Relaxed structures from a DFT study of the reaction O-H* + Al(acac)3 → O-Al(acac)2* + Hacac (first ligand exchange) on hydroxylated α-Al2O3(0001), with 15.3 bridging OH per nm²

They can include metastable forms, forms that only their symmetry keeps from distorting, and reference structures, such as a clean host or a free molecule. Many lattices were held, and may come from another functional. Learned potentials proposed many of the starting structures, and made any amorphous part.

A free molecule (1 Al, 15 C, 21 H and 6 O atoms), relaxed in r2SCAN+rVV10:
43
pbc="F F F"
Al -0.028 0.037 -0.065
C -1.126 0.402 -4.086
C -0.54 0.798 -2.764
O -0.649 -0.062 -1.834
C 0.074 2.046 -2.613
C 0.621 2.473 -1.398
C 1.257 3.826 -1.292
O 0.621 1.779 -0.332
H -0.668 -0.534 -4.415
H -0.99 1.165 -4.851
H -2.193 0.203 -3.954
H 0.119 2.71 -3.466
H 0.758 4.396 -0.504
H 2.299 3.706 -0.985
H 1.215 4.384 -2.227
C 0.751 0.312 4.042
C -0.028 0.418 2.765
O 0.604 0.102 1.709
C -1.359 0.849 2.787
C -2.125 0.981 1.623
C -3.542 1.464 1.704
O -1.702 0.716 0.455
H 1.633 0.956 3.974
H 0.164 0.59 4.917
H 1.115 -0.713 4.155
H -1.81 1.1 3.738
H -3.847 1.703 2.722
H -3.657 2.346 1.07
H -4.203 0.693 1.297
C -0.831 -4.016 0.61
C -0.041 -2.801 0.224
O -0.681 -1.703 0.234
C 1.31 -2.92 -0.124
C 2.081 -1.825 -0.529
C 3.513 -2.019 -0.928
O 1.649 -0.631 -0.593
H -1.672 -4.127 -0.079
H -0.232 -4.925 0.605
H -1.256 -3.862 1.606
H 1.768 -3.9 -0.103
H 3.827 -3.06 -0.875
H 4.148 -1.412 -0.275
H 3.655 -1.644 -1.945

A slab (50 Al, 15 C, 42 H and 90 O atoms), relaxed in r2SCAN+rVV10 with the first 35 atoms held:
197
Lattice="12.5758 0 0 -6.2879 10.891 0 0 0 27.5" pbc="T T F"
Al 0.001 0 6
Al 8.085 1.556 6
Al 3.594 3.112 6
Al -0.897 4.668 6
Al 7.187 6.224 6
Al 2.696 7.78 6
Al -1.796 9.335 6
O 11.002 0.59 6.137
O 1.299 1.069 6.137
O 3.871 1.453 6.137
O 6.511 2.146 6.137
O 9.383 2.625 6.137
O -0.621 3.009 6.137
O 2.019 3.702 6.137
O 4.892 4.181 6.137
O 7.464 4.565 6.137
O -2.472 5.258 6.137
O 0.401 5.737 6.137
O 2.972 6.121 6.137
O 5.612 6.814 6.137
O -4.091 7.293 6.137
O -1.519 7.677 6.137
O 1.121 8.369 6.137
O 3.994 8.848 6.137
O 6.565 9.233 6.137
O -3.37 9.925 6.137
O -0.498 10.404 6.137
O 2.074 10.789 6.137
Al 5.391 1.038 7.002
Al 0.899 2.594 7.002
Al 8.984 4.149 7.002
Al 4.492 5.705 7.002
Al 0.001 7.261 7.002
Al -4.491 8.817 7.002
Al 3.594 10.373 7.002
Al 2.697 0.518 7.277
Al 10.781 2.074 7.277
Al 6.288 3.632 7.278
Al 1.797 5.189 7.283
Al -2.694 6.742 7.279
Al 5.389 8.298 7.283
Al 0.899 9.854 7.278
O 4.274 0.066 8.272
O 6.787 0.563 8.269
O 9.604 0.933 8.271
O -0.212 1.621 8.277
O 2.297 2.117 8.275
O 5.105 2.491 8.272
O 7.87 3.181 8.274
O 10.382 3.672 8.272
O 0.618 4.045 8.279
O 3.373 4.741 8.284
O 5.886 5.227 8.277
O 8.7 5.6 8.277
O -1.11 6.285 8.279
O 1.402 6.78 8.287
O 4.199 7.149 8.294
O 6.969 7.843 8.281
O -3.092 8.335 8.275
O -0.281 8.707 8.275
O 2.477 9.402 8.279
O 4.994 9.893 8.272
O -4.77 10.264 8.276
Al 8.091 1.557 9.142
Al 3.591 3.117 9.139
Al -0.894 4.663 9.144
Al 7.182 6.219 9.149
Al -1.792 9.332 9.146
Al -6.281 10.888 9.145
Al 2.689 7.787 9.177
Al 5.392 1.039 9.596
Al 0.907 2.596 9.611
Al 8.98 4.151 9.6
Al 4.471 5.712 9.621
Al 0.003 7.252 9.611
Al -4.488 8.812 9.607
Al 3.593 10.366 9.601
O 8.362 0.14 10.433
O 3.872 1.671 10.444
O 6.698 2.043 10.446
O -0.626 3.221 10.445
O 3.809 8.737 10.446
O -0.686 10.299 10.438
O 11.19 0.467 10.463
O 1.121 0.954 10.455
O 9.197 2.524 10.453
O 2.205 3.598 10.473
O 4.701 4.078 10.459
O 7.461 4.791 10.455
O -2.285 5.137 10.458
O 0.214 5.639 10.493
O 2.953 6.331 10.535
O 5.792 6.699 10.475
O 8.299 7.183 10.466
O -1.52 7.882 10.454
O 1.301 8.243 10.476
O 6.569 9.452 10.46
O -3.176 9.796 10.466
Al 2.716 0.495 11.378
Al 10.778 2.056 11.365
Al 6.29 3.631 11.362
Al -2.685 6.73 11.379
Al 5.38 8.303 11.379
Al 0.906 9.884 11.357
Al 1.775 5.199 11.48
Al -0.001 0.017 11.71
Al 8.06 1.581 11.711
Al 3.577 3.102 11.679
Al -0.928 4.646 11.699
Al 7.165 6.245 11.717
Al -1.777 9.326 11.714
Al 2.652 7.775 11.776
O 5.125 2.653 12.535
O 2.296 9.384 12.523
H 3.05 9.996 12.548
O 6.914 0.475 12.565
H 4.861 0.57 12.621
O 9.604 1.097 12.553
O -0.405 1.542 12.611
O 2.446 1.977 12.564
H 0.345 2.166 12.597
O 7.666 3.107 12.617
O 10.526 3.516 12.596
H 8.418 3.726 12.628
O 0.606 4.215 12.562
O 6.044 5.11 12.614
O 8.706 5.756 12.555
O 4.239 7.371 12.577
O 6.785 7.772 12.628
O -2.892 8.196 12.621
H 7.544 8.384 12.635
O -0.228 8.987 12.579
O 5.17 9.789 12.62
O -4.75 10.42 12.565
O -2.195 10.859 12.61
O 3.18 4.591 12.662
H 3.908 5.241 12.692
O -1.358 6.128 12.655
H -0.528 6.596 12.817
H 0.195 8.139 12.777
O 1.613 6.732 12.877
H 7.176 0.078 13.404
H 9.724 1.434 13.442
H 2.786 1.77 13.439
H 5.34 2.912 13.431
H -1.602 3.225 13.396
H 6.472 4.774 13.409
H -2.455 7.898 13.425
H 5.614 9.452 13.405
H 0.679 4.534 13.482
H 8.909 6.008 13.456
H 4.251 7.757 13.458
H -4.582 10.714 13.461
H 3.084 3.96 14.245
Al 1.793 6.808 14.715
H 5.974 7.135 14.653
H -1.794 9.786 14.743
H 4.023 10.635 14.669
H 0.165 2.685 14.899
O 3.193 3.21 14.924
O 3.459 5.874 14.918
O 2.787 8.39 14.946
O 0.879 5.173 14.985
O 0.167 7.694 15.033
H 4.954 1.288 15.361
C 4.599 5.731 15.409
C -0.011 8.883 15.443
C 2.367 9.512 15.378
H -1.26 3.565 15.461
C 4.311 3.287 15.611
C 5.495 6.904 15.62
C 3.423 10.556 15.582
C -0.248 3.246 15.742
C -1.431 9.301 15.661
C 1.03 9.798 15.663
H 9.29 0.638 15.843
C 5.059 4.428 15.773
H 4.904 7.771 15.918
H -2.049 8.422 15.86
C 0.567 4.474 16.012
H 0.781 10.783 16.038
C 4.718 1.975 16.182
H 6.002 4.34 16.298
H 6.282 6.695 16.347
H 4.092 10.235 16.389
H -1.523 10.013 16.483
H -0.323 2.601 16.618
H 3.874 1.541 16.727
O 1.975 6.835 16.741
H 5.579 2.062 16.844
C 0.912 4.815 17.313
C 1.606 6.003 17.61
H 0.615 4.159 18.12
C 1.944 6.332 19.038
H 3.033 6.345 19.148
H 1.589 7.339 19.267
H 1.522 5.62 19.748

A slab (50 Al, 15 C, 42 H and 90 O atoms), relaxed in r2SCAN+rVV10 with the first 35 atoms held:
197
Lattice="12.5758 0 0 -6.2879 10.891 0 0 0 27.5" pbc="T T F"
Al 0.001 0 6
Al 8.085 1.556 6
Al 3.594 3.112 6
Al -0.897 4.668 6
Al 7.187 6.224 6
Al 2.696 7.78 6
Al -1.796 9.335 6
O 11.002 0.59 6.137
O 1.299 1.069 6.137
O 3.871 1.453 6.137
O 6.511 2.146 6.137
O 9.383 2.625 6.137
O -0.621 3.009 6.137
O 2.019 3.702 6.137
O 4.892 4.181 6.137
O 7.464 4.565 6.137
O -2.472 5.258 6.137
O 0.401 5.737 6.137
O 2.972 6.121 6.137
O 5.612 6.814 6.137
O -4.091 7.293 6.137
O -1.519 7.677 6.137
O 1.121 8.369 6.137
O 3.994 8.848 6.137
O 6.565 9.233 6.137
O -3.37 9.925 6.137
O -0.498 10.404 6.137
O 2.074 10.789 6.137
Al 5.391 1.038 7.002
Al 0.899 2.594 7.002
Al 8.984 4.149 7.002
Al 4.492 5.705 7.002
Al 0.001 7.261 7.002
Al -4.491 8.817 7.002
Al 3.594 10.373 7.002
Al 2.696 0.517 7.277
Al 10.781 2.073 7.278
Al 6.291 3.632 7.277
Al 1.796 5.19 7.281
Al -2.695 6.742 7.279
Al 5.389 8.298 7.284
Al 0.899 9.854 7.278
O 4.275 0.065 8.271
O 6.788 0.562 8.269
O 9.604 0.932 8.271
O -0.21 1.622 8.279
O 2.296 2.121 8.277
O 5.107 2.491 8.271
O 7.871 3.18 8.276
O 10.382 3.67 8.273
O 0.62 4.046 8.283
O 3.375 4.74 8.281
O 5.886 5.224 8.279
O 8.699 5.599 8.279
O -1.112 6.286 8.276
O 1.402 6.78 8.286
O 4.199 7.147 8.293
O 6.97 7.843 8.281
O -3.093 8.335 8.275
O -0.283 8.707 8.276
O 2.477 9.401 8.279
O 4.995 9.893 8.274
O -4.77 10.265 8.277
Al 8.093 1.555 9.146
Al 3.595 3.118 9.123
Al -0.899 4.664 9.144
Al -1.797 9.334 9.149
Al -6.28 10.89 9.149
Al 7.184 6.22 9.153
Al 2.689 7.787 9.177
Al 5.397 1.032 9.595
Al 0.91 2.598 9.617
Al 8.978 4.148 9.605
Al 4.479 5.71 9.614
Al -0.005 7.263 9.605
Al -4.488 8.81 9.611
Al 3.595 10.364 9.604
O 8.363 0.137 10.435
O 3.864 1.658 10.43
O 6.7 2.04 10.447
O 3.811 8.729 10.447
O -0.685 10.294 10.437
O 11.192 0.467 10.464
O 1.125 0.958 10.463
O 9.2 2.521 10.457
O -0.622 3.224 10.45
O 2.215 3.617 10.486
O 4.698 4.074 10.466
O 7.458 4.789 10.461
O -2.287 5.133 10.463
O 0.199 5.645 10.478
O 2.958 6.317 10.531
O 5.796 6.697 10.467
O 8.299 7.18 10.467
O -1.525 7.881 10.454
O 1.304 8.235 10.476
O 6.572 9.454 10.463
O -3.179 9.795 10.469
Al 2.711 0.487 11.403
Al 10.779 2.053 11.374
Al 6.302 3.626 11.378
Al 1.733 5.238 11.434
Al -2.688 6.726 11.388
Al 5.387 8.3 11.383
Al 0.909 9.88 11.361
Al 3.596 3.051 11.641
Al -0.004 0.012 11.717
Al 8.063 1.578 11.717
Al -0.927 4.641 11.706
Al 7.162 6.245 11.724
Al -1.779 9.321 11.716
Al 2.663 7.773 11.783
O 5.128 2.646 12.517
O 2.296 9.376 12.523
O 6.915 0.47 12.566
H 4.86 0.56 12.631
O 9.606 1.096 12.557
O -0.403 1.539 12.61
O 2.458 2.002 12.571
H 0.351 2.157 12.594
O 7.663 3.105 12.617
O 10.539 3.513 12.606
H 8.409 3.731 12.643
O 0.639 4.234 12.552
O 6.011 5.115 12.598
O 8.698 5.751 12.559
O 4.253 7.339 12.552
O 6.78 7.769 12.629
O -2.897 8.193 12.618
H 7.541 8.376 12.648
O -0.229 8.982 12.573
O 5.16 9.782 12.611
H 3.053 9.983 12.564
O -4.754 10.43 12.58
O -2.196 10.852 12.606
O 3.294 4.621 12.662
H 4.055 5.268 12.661
O -1.361 6.121 12.655
H 0.188 8.142 12.802
H -0.548 6.6 12.856
O 1.647 6.691 12.858
H 7.167 0.079 13.411
H 5.289 2.813 13.446
H -1.604 3.228 13.416
H -2.487 7.913 13.442
H 5.568 9.447 13.416
H 9.725 1.418 13.452
H 2.758 1.908 13.487
H 0.685 4.549 13.481
H 6.341 4.826 13.456
H 8.893 5.988 13.466
H 4.303 7.609 13.474
H -4.588 10.74 13.472
H 3.131 4.389 13.626
Al 1.833 6.778 14.735
H 4.038 10.631 14.69
H 0.531 2.577 14.803
H -1.788 9.762 14.772
O 3.269 3.133 14.904
O 3.478 5.86 14.879
O 2.808 8.379 14.93
O 0.906 5.144 14.973
H 5.817 7.286 15.036
O 0.198 7.667 14.989
H 5.104 1.261 15.396
C 0.009 8.845 15.428
C 2.38 9.492 15.374
H -0.945 3.244 15.509
C 4.28 3.209 15.646
C 4.535 5.682 15.57
C 3.428 10.543 15.593
C 0.117 3.044 15.699
C -1.414 9.243 15.665
C 1.041 9.766 15.661
H -2.02 8.351 15.836
H 9.286 0.62 15.856
C 4.972 4.41 15.945
C 5.349 6.886 15.946
C 0.804 4.344 15.973
H 0.783 10.739 16.062
C 4.803 1.917 16.221
H 4.691 7.659 16.348
H 4.09 10.222 16.406
H 0.191 2.356 16.542
H -1.507 9.923 16.513
H 5.867 4.343 16.551
H 3.987 1.41 16.743
H 6.136 6.64 16.66
O 1.971 6.829 16.735
H 5.645 2.055 16.901
C 1.243 4.652 17.252
C 1.793 5.905 17.574
H 1.119 3.914 18.034
C 2.2 6.199 18.991
H 3.286 6.331 19.025
H 1.752 7.145 19.304
H 1.916 5.408 19.684

A slab (50 Al, 15 C, 42 H and 90 O atoms), relaxed in r2SCAN+rVV10 with the first 35 atoms held:
197
Lattice="12.5758 0 0 -6.2879 10.891 0 0 0 27.5" pbc="T T F"
Al 0.001 0 6
Al 8.085 1.556 6
Al 3.594 3.112 6
Al -0.897 4.668 6
Al 7.187 6.224 6
Al 2.696 7.78 6
Al -1.796 9.335 6
O 11.002 0.59 6.137
O 1.299 1.069 6.137
O 3.871 1.453 6.137
O 6.511 2.146 6.137
O 9.383 2.625 6.137
O -0.621 3.009 6.137
O 2.019 3.702 6.137
O 4.892 4.181 6.137
O 7.464 4.565 6.137
O -2.472 5.258 6.137
O 0.401 5.737 6.137
O 2.972 6.121 6.137
O 5.612 6.814 6.137
O -4.091 7.293 6.137
O -1.519 7.677 6.137
O 1.121 8.369 6.137
O 3.994 8.848 6.137
O 6.565 9.233 6.137
O -3.37 9.925 6.137
O -0.498 10.404 6.137
O 2.074 10.789 6.137
Al 5.391 1.038 7.002
Al 0.899 2.594 7.002
Al 8.984 4.149 7.002
Al 4.492 5.705 7.002
Al 0.001 7.261 7.002
Al -4.491 8.817 7.002
Al 3.594 10.373 7.002
Al 2.696 0.518 7.277
Al 10.78 2.074 7.279
Al 6.291 3.631 7.277
Al 1.796 5.19 7.282
Al -2.695 6.741 7.278
Al 5.389 8.299 7.281
Al 0.9 9.854 7.278
O 4.278 0.064 8.273
O 6.789 0.559 8.275
O 9.601 0.931 8.277
O -0.213 1.627 8.28
O 2.297 2.122 8.281
O 5.109 2.487 8.273
O 7.87 3.176 8.279
O 10.381 3.668 8.273
O 0.62 4.048 8.288
O 3.375 4.738 8.282
O 5.886 5.222 8.273
O 8.698 5.597 8.276
O -1.111 6.285 8.28
O 1.401 6.78 8.285
O 4.198 7.149 8.288
O 6.97 7.847 8.273
O -3.096 8.339 8.269
O -0.279 8.709 8.275
O 2.477 9.401 8.279
O 4.993 9.896 8.277
O -4.772 10.271 8.275
Al 0.005 0.005 9.148
Al 3.601 3.117 9.129
Al 7.183 6.221 9.147
Al -1.795 9.33 9.142
Al 8.091 1.552 9.151
Al -0.904 4.662 9.152
Al 2.69 7.785 9.17
Al 5.4 1.029 9.599
Al 0.908 2.61 9.619
Al 8.973 4.146 9.607
Al 4.485 5.706 9.612
Al -0.003 7.263 9.61
Al -4.493 8.815 9.599
Al 3.593 10.368 9.608
O 3.869 1.659 10.436
O 5.804 6.705 10.438
O -1.537 7.898 10.434
O 8.363 0.122 10.455
O 11.188 0.479 10.471
O 1.115 0.971 10.465
O 6.695 2.029 10.464
O 9.2 2.518 10.462
O -0.619 3.236 10.461
O 2.22 3.61 10.498
O 4.7 4.067 10.46
O 7.457 4.784 10.461
O -2.291 5.133 10.458
O 0.216 5.647 10.489
O 2.963 6.32 10.517
O 8.294 7.184 10.45
O 1.313 8.233 10.476
O 3.807 8.734 10.452
O 6.571 9.464 10.451
O -3.187 9.81 10.457
O -0.683 10.292 10.451
Al 2.697 0.5 11.376
Al 10.781 2.075 11.38
Al 6.299 3.621 11.406
Al 1.766 5.234 11.442
Al -2.709 6.736 11.362
Al 5.4 8.298 11.363
Al 0.903 9.842 11.377
Al 12.559 0.019 11.718
Al 8.062 1.571 11.718
Al 3.608 3.062 11.654
Al -0.915 4.689 11.724
Al 7.15 6.234 11.716
Al -1.817 9.344 11.704
Al 2.693 7.771 11.77
O 4.287 7.321 12.514
O -0.278 8.857 12.511
O 6.941 0.432 12.602
H 4.835 0.591 12.639
O 9.608 1.105 12.578
O -0.407 1.546 12.631
O 2.474 1.997 12.593
H 0.357 2.152 12.62
O 5.117 2.646 12.563
O 7.663 3.088 12.624
O -2.015 3.545 12.624
O 0.649 4.244 12.555
O 5.996 5.117 12.551
O 8.691 5.761 12.56
O -1.36 6.218 12.574
H -0.622 6.846 12.624
O 6.789 7.772 12.609
O -2.949 8.223 12.597
H 7.565 8.361 12.618
O 2.279 9.338 12.584
O 5.159 9.774 12.599
H 3.029 9.958 12.616
O -4.761 10.441 12.563
O -2.211 10.869 12.613
H 8.388 3.735 12.67
O 3.305 4.629 12.677
H 4.109 5.219 12.68
O 1.72 6.673 12.856
H 7.347 0.131 13.421
H 2.899 1.707 13.408
H -1.565 3.225 13.412
H 4.38 7.526 13.449
H -2.541 7.928 13.417
H 5.599 9.406 13.371
H 9.712 1.454 13.465
H 5.214 3.008 13.454
H 0.824 4.318 13.502
H 6.086 4.922 13.496
H 8.802 6.087 13.455
H -0.124 8.936 13.458
H -4.58 10.695 13.468
H 3.028 4.392 13.66
Al 1.598 7.005 14.589
O 2.241 3.883 14.781
H -2.169 5.002 14.812
O 0.1 5.92 14.849
O 3.177 8.096 14.844
O 5.073 4.295 14.937
H 4.83 10.584 15.022
H -0.826 10.728 15.013
H 0.853 1.742 15.084
O 0.537 8.436 15.077
H 5.392 8.974 15.545
C 3.267 9.2 15.45
C 2.54 2.949 15.587
C 0.848 9.565 15.625
C 4.639 9.748 15.706
H -1.615 3.653 15.831
C -1.724 4.744 15.773
C 4.979 3.458 15.861
C -0.374 5.388 15.898
C 2.153 9.957 15.871
C -0.311 10.45 15.943
C 1.394 2.048 15.988
C 3.806 2.708 16.14
H 7.015 2.854 16.072
O 2.255 6.355 16.213
H 8.616 0.014 16.364
H 6.28 0.468 16.46
H 1.72 1.168 16.546
H -1.036 9.899 16.549
H 0.691 2.618 16.605
H -2.377 5.039 16.598
C 6.21 3.228 16.714
H 4.717 10.131 16.727
H 3.876 1.923 16.886
H 6.541 4.194 17.107
C 0.33 5.333 17.106
C 1.654 5.76 17.17
H 6.045 2.538 17.544
H -0.121 4.85 17.965
H 3.327 4.879 18.11
C 2.481 5.513 18.393
H 2.89 6.459 18.757
H 1.913 5.028 19.187

A slab (50 Al, 15 C, 42 H and 90 O atoms), relaxed in r2SCAN+rVV10 with the first 35 atoms held:
197
Lattice="12.5758 0 0 -6.2879 10.891 0 0 0 27.5" pbc="T T F"
Al 0.001 0 6
Al 8.085 1.556 6
Al 3.594 3.112 6
Al -0.897 4.668 6
Al 7.187 6.224 6
Al 2.696 7.78 6
Al -1.796 9.335 6
O 11.002 0.59 6.137
O 1.299 1.069 6.137
O 3.871 1.453 6.137
O 6.511 2.146 6.137
O 9.383 2.625 6.137
O -0.621 3.009 6.137
O 2.019 3.702 6.137
O 4.892 4.181 6.137
O 7.464 4.565 6.137
O -2.472 5.258 6.137
O 0.401 5.737 6.137
O 2.972 6.121 6.137
O 5.612 6.814 6.137
O -4.091 7.293 6.137
O -1.519 7.677 6.137
O 1.121 8.369 6.137
O 3.994 8.848 6.137
O 6.565 9.233 6.137
O -3.37 9.925 6.137
O -0.498 10.404 6.137
O 2.074 10.789 6.137
Al 5.391 1.038 7.002
Al 0.899 2.594 7.002
Al 8.984 4.149 7.002
Al 4.492 5.705 7.002
Al 0.001 7.261 7.002
Al -4.491 8.817 7.002
Al 3.594 10.373 7.002
Al 2.696 0.517 7.278
Al 10.78 2.073 7.279
Al 6.291 3.63 7.276
Al 1.797 5.192 7.282
Al -2.695 6.743 7.276
Al 5.388 8.299 7.282
Al 0.901 9.852 7.28
O 4.276 0.065 8.277
O 6.789 0.558 8.276
O 9.602 0.931 8.277
O -0.211 1.626 8.281
O 2.298 2.123 8.285
O 5.11 2.485 8.275
O 7.87 3.175 8.278
O 10.381 3.668 8.273
O 0.622 4.046 8.286
O 3.373 4.735 8.283
O 5.886 5.221 8.27
O 8.698 5.598 8.272
O -1.113 6.286 8.276
O 1.399 6.782 8.284
O 4.197 7.149 8.286
O 6.971 7.85 8.27
O -3.096 8.341 8.269
O -0.28 8.71 8.276
O 2.477 9.4 8.282
O 4.993 9.895 8.277
O -4.772 10.273 8.278
Al 3.604 3.116 9.132
Al -0.901 4.665 9.141
Al 7.182 6.224 9.136
Al -1.796 9.329 9.147
Al 0.002 0.003 9.152
Al 8.092 1.549 9.152
Al 2.691 7.784 9.186
Al 5.4 1.026 9.602
Al 0.909 2.606 9.618
Al 8.976 4.144 9.602
Al 4.482 5.71 9.605
Al -0.003 7.266 9.609
Al -4.495 8.819 9.602
Al 3.593 10.363 9.612
O 3.865 1.66 10.448
O 5.803 6.713 10.424
O 8.297 7.186 10.447
O -1.542 7.895 10.431
O 8.363 0.12 10.458
O 11.192 0.479 10.468
O 1.119 0.974 10.475
O 6.699 2.029 10.463
O 9.199 2.517 10.462
O -0.619 3.234 10.456
O 2.21 3.606 10.517
O 4.704 4.06 10.451
O 7.462 4.786 10.452
O -2.294 5.134 10.456
O 0.212 5.642 10.474
O 2.955 6.323 10.503
O 1.312 8.23 10.483
O 3.802 8.736 10.461
O 6.57 9.466 10.457
O -3.188 9.809 10.466
O -0.683 10.293 10.457
Al 2.696 0.5 11.386
Al 10.781 2.071 11.379
Al 6.311 3.625 11.389
Al 1.76 5.238 11.439
Al -2.703 6.737 11.366
Al 5.385 8.303 11.371
Al 0.909 9.84 11.386
Al 12.557 0.02 11.725
Al 8.068 1.57 11.722
Al 3.604 3.06 11.665
Al -0.916 4.676 11.696
Al 7.154 6.247 11.689
Al -1.81 9.342 11.713
Al 2.66 7.745 11.811
O 5.133 2.635 12.545
O 5.987 5.128 12.509
H 4.238 5.226 12.476
O 4.275 7.323 12.511
O -0.269 8.878 12.497
O 6.949 0.439 12.61
H 4.85 0.575 12.627
O 9.614 1.102 12.564
O -0.413 1.548 12.633
O 2.487 2.018 12.646
O 7.66 3.093 12.626
O -2.022 3.549 12.609
O 0.641 4.233 12.587
O 3.395 4.682 12.584
O 8.682 5.776 12.567
O -1.333 6.21 12.57
H -0.579 6.824 12.589
O 6.78 7.77 12.603
O -2.936 8.216 12.607
H 7.545 8.371 12.622
O 2.281 9.324 12.612
O 5.15 9.782 12.605
H 3.052 9.918 12.627
O -4.76 10.449 12.571
O -2.212 10.873 12.618
H 0.341 2.164 12.651
H 8.388 3.737 12.681
O 1.685 6.607 12.857
H 7.354 0.098 13.414
H 2.939 1.69 13.431
H -1.584 3.231 13.404
H 8.727 6.155 13.447
H -2.519 7.925 13.424
H -0.026 8.717 13.42
H 5.55 9.423 13.402
H 9.764 1.37 13.471
H 5.31 2.867 13.459
H 0.568 4.626 13.469
H 6.066 5.066 13.48
H 4.393 7.385 13.464
H -4.599 10.708 13.479
H 3.147 4.784 13.573
H -2.364 5.116 14.482
Al 1.656 6.657 14.705
O 2.667 5.05 14.903
O 0.06 5.663 14.913
O 0.612 8.234 14.911
H -0.737 10.47 14.862
O 3.227 7.693 14.976
O 5.493 5.125 15.098
H 6.994 2.822 15.271
H 0.936 3.084 15.363
H 4.895 10.265 15.369
C -2.127 5.033 15.544
H 5.45 8.565 15.521
C 0.931 9.315 15.528
C 3.328 8.816 15.554
C 2.812 4.03 15.704
C 5.327 4.069 15.724
H -2.014 3.964 15.771
C -0.83 5.722 15.828
C -0.206 10.252 15.797
C 4.716 9.3 15.855
C 2.23 9.622 15.908
C 4.042 3.505 16.041
C 6.556 3.297 16.161
C 1.566 3.371 16.212
H -2.938 5.415 16.167
H 6.411 0.292 16.256
H 2.421 10.56 16.418
H 7.3 4 16.54
H -0.922 9.75 16.456
H 4.036 2.608 16.651
O 1.691 6.666 16.711
H 1.797 2.489 16.81
H 0.99 4.074 16.82
H 6.345 2.533 16.911
H 4.83 9.453 16.933
C -0.606 6.314 17.072
C 0.684 6.7 17.474
H -1.417 6.341 17.79
C 0.933 7.145 18.887
H 1.322 8.168 18.867
H 1.713 6.519 19.329
H 0.037 7.108 19.507
